Calculated properties

With r²SCAN, we obtain for Sc6CsTe8 (P2/m, no. 10) a density of 4.80 g/cm³, an energy above competing phases of 16 meV/atom, a cohesive energy of 4.29 eV/atom and a states at Fermi level of 0.36 per eV per atom.
With r²SCAN, we obtain for Bi9Lu6PbTe24 (R3m, no. 160) a density of 7.23 g/cm³, an energy above competing phases of 38 meV/atom, a cohesive energy of 3.32 eV/atom and a states at Fermi level of 0.29 per eV per atom.
With r²SCAN, we obtain for Tl2Ti3B4 (P-3m1, no. 164) a density of 8.49 g/cm³, an energy above competing phases of 126 meV/atom, a cohesive energy of 5.42 eV/atom and a states at Fermi level of 0.59 per eV per atom.
Calculations on Cd3Mg3Ag4Li2F18 (P4/mbm, no. 127) with r²SCAN+rVV10 yield a density of 5.63 g/cm³, an energy above competing phases of 16 meV/atom and a cohesive energy of 4.03 eV/atom.
With r²SCAN, we obtain for PdRb2Si5S12 (P4/nbm, no. 125) a density of 2.30 g/cm³ and a cohesive energy of 4.12 eV/atom.
Calculations on Pb2Hf2ScN2 (P-3m1, no. 164) with r²SCAN yield a density of 10.54 g/cm³, a cohesive energy of 5.73 eV/atom and a states at Fermi level of 0.24 per eV per atom.
Calculations on cubic BAs (F-43m) with r²SCAN+rVV10 yield a density of 5.23 g/cm³ and a cohesive energy of 4.80 eV/atom. When BAs (F-43m) is measured, the density is 5.22 g/cm³ (zincblende, 300 K).
With r²SCAN, we obtain for Sn5Ni2 (P-3m1, no. 164) a density of 7.31 g/cm³, an energy above competing phases of 74 meV/atom, a cohesive energy of 3.70 eV/atom and a states at Fermi level of 0.39 per eV per atom.
With r²SCAN, we obtain for CaKF3 (Pnma, no. 62) a density of 2.73 g/cm³, an energy above competing phases of 1 meV/atom and a cohesive energy of 4.83 eV/atom. Experimentally, CaKF3 (Pnma) has a density of 2.67 g/cm³ (single crystal, laser host, lightly Yb-doped).
Calculations on Cu3Sr3KSi5 (P3m1, no. 156) with r²SCAN+rVV10 yield a density of 3.80 g/cm³, an energy above competing phases of 209 meV/atom, a cohesive energy of 3.84 eV/atom and a states at Fermi level of 0.57 per eV per atom.
Calculations on NbTiHfC3 (Imm2, no. 44) with GGA-PBEsol yield a density of 8.90 g/cm³, an energy above competing phases of 25 meV/atom and a states at Fermi level of 0.30 per eV per atom.
Calculations on AlRu2Si (Fm-3m, no. 225) with r²SCAN yield a density of 8.46 g/cm³, an energy above competing phases of 9 meV/atom, a cohesive energy of 5.96 eV/atom and a states at Fermi level of 0.41 per eV per atom.
With r²SCAN, we obtain for MgBaO2 (P3_121, no. 152) a density of 4.74 g/cm³, an energy above competing phases of 55 meV/atom and a cohesive energy of 5.17 eV/atom.
With r²SCAN+D4, we obtain for ScTe3 (P3m1) a density of 5.67 g/cm³ and a states at Fermi level of 0.158 per eV per atom.
Calculations on Sn3Ba4O10 (Cmce, no. 64) with r²SCAN yield a density of 6.37 g/cm³, an energy above competing phases of 80 meV/atom and a cohesive energy of 5.17 eV/atom.
With r²SCAN, we obtain for Ba7Sr16CaFe16N32 (P1) a density of 4.63 g/cm³, an energy above competing phases of 28 meV/atom and a cohesive energy of 4.46 eV/atom.